Computed values

At the r2SCAN+rVV10 level, Y3GeTaCl5 (P21/m) shows a formation energy of -1.99 eV per atom.

At the r2SCAN level, LiVN2 (Pna21) shows a formation energy of -1.02 eV per atom.

According to r2SCAN, In2Ge3N4 (P21/m) has a formation energy of -0.10 eV per atom.

According to r2SCAN, Ca2FeRh4B4 (Fmmm) has a formation energy of -0.58 eV per atom.